Computed values

1. Ga2 In2 S1 Te3 (space group Fmm2): HSE06 (remark: doubtful: it includes the strain energy of another functional's geometry) energy of mixing from InGaTe2 and InGaS2 in the I4/mcm structure 13.72 meV/atom